* Al in Fm-3m, B–vacancy complex, equilibrium vacancies, 1 bar B$_2$H$_6$ + 1 bar H$_2$, compound formation excluded: RPBE on rescaled r2SCAN geometries (remark: not checked against measurements) log10 of the equilibrium concentration of dissolved B in atoms per host atom at 100 °C -19.6, log10 of the equilibrium concentration of dissolved B in atoms per host atom at 400 °C -8.1, log10 of the equilibrium concentration of dissolved B in atoms per host atom at 800 °C -2.7
* Rh in Fm-3m, B–vacancy complex, equilibrium vacancies, 1 bar B$_2$H$_6$ + 1 bar H$_2$, compound formation excluded: r²SCAN (remark: not checked against measurements) log10 of the equilibrium concentration of dissolved B in atoms per host atom at 100 °C -6.1
* Co in Fm-3m, B trapped at a vacancy, ferromagnetic, vacancies in equilibrium, under 1 bar each of B2H6 and H2, if no compound forms: RPBE (remark: not checked against measurements; beyond the dilute limit, so only a formal value) log10 of the equilibrium concentration of dissolved B in atoms per host atom at 400 °C -0.1, log10 of the equilibrium concentration of dissolved B in atoms per host atom at 800 °C 2.8
* Ir in Fm-3m, interstitial B, in 1 bar B$_2$H$_6$ + 1 bar H$_2$, provided no compound precipitates: r²SCAN (remark: this method missed its lab check on heats of solution) log10 of the equilibrium concentration of dissolved B in atoms per host atom at 100 °C -6.9
* Rh1 Si1 in Pnma, interstitial B, in 1 bar B$_2$H$_6$ + 1 bar H$_2$, provided no compound precipitates: RPBE on rescaled r2SCAN geometries (remark: not checked against measurements) log10 of the equilibrium concentration of dissolved B in atoms per host atom at 100 °C -12.4, log10 of the equilibrium concentration of dissolved B in atoms per host atom at 400 °C -4.6
* Al1 Rh1 in Pm-3m, interstitial B, in 1 bar B$_2$H$_6$ + 1 bar H$_2$, provided no compound precipitates: r2SCAN+rVV10 on rescaled r2SCAN geometries (remark: not checked against measurements) log10 of the equilibrium concentration of dissolved B in atoms per host atom at 100 °C -48.1, log10 of the equilibrium concentration of dissolved B in atoms per host atom at 400 °C -24.3, log10 of the equilibrium concentration of dissolved B in atoms per host atom at 800 °C -13.2
* Ti2AlC in P63/mmc, interstitial B, under 1 bar each of B2H6 and H2, if no compound forms: r²SCAN (remark: not checked against measurements; beyond the dilute limit, so only a formal value) log10 of the equilibrium concentration of dissolved B in atoms per host atom at 100 °C 3.2, log10 of the equilibrium concentration of dissolved B in atoms per host atom at 400 °C 4.1, log10 of the equilibrium concentration of dissolved B in atoms per host atom at 800 °C 4.7
* Ni1 Si1 in Pnma, interstitial B, in 1 bar B$_2$H$_6$ + 1 bar H$_2$, provided no compound precipitates: PBEsol on rescaled r2SCAN geometries (remark: not checked against measurements) log10 of the equilibrium concentration of dissolved B in atoms per host atom at 100 °C -19.5, log10 of the equilibrium concentration of dissolved B in atoms per host atom at 400 °C -8.5, log10 of the equilibrium concentration of dissolved B in atoms per host atom at 800 °C -3.4
* Al1 Ni3 in Pm-3m, interstitial B, in 1 bar B$_2$H$_6$ + 1 bar H$_2$, provided no compound precipitates: PBEsol on rescaled r2SCAN geometries (remark: not checked against measurements; run without spin, though r2SCAN would give the crystal moments; beyond the dilute limit, so only a formal value) log10 of the equilibrium concentration of dissolved B in atoms per host atom at 100 °C 19.5, log10 of the equilibrium concentration of dissolved B in atoms per host atom at 400 °C 12.7, log10 of the equilibrium concentration of dissolved B in atoms per host atom at 800 °C 9.7
* Mo in Im-3m, B–vacancy complex, equilibrium vacancies, 1 bar B$_2$H$_6$ + 1 bar H$_2$, compound formation excluded: PBEsol on rescaled r2SCAN geometries (remark: not checked against measurements) log10 of the equilibrium concentration of dissolved B in atoms per host atom at 100 °C -16.3, log10 of the equilibrium concentration of dissolved B in atoms per host atom at 400 °C -5.9
* RuSi in Pm-3m, interstitial B, under 1 bar each of B2H6 and H2, if no compound forms: RPBE on rescaled r2SCAN geometries (remark: not checked against measurements) log10 of the equilibrium concentration of dissolved B in atoms per host atom at 100 °C -28.1, log10 of the equilibrium concentration of dissolved B in atoms per host atom at 400 °C -13.3, log10 of the equilibrium concentration of dissolved B in atoms per host atom at 800 °C -6.3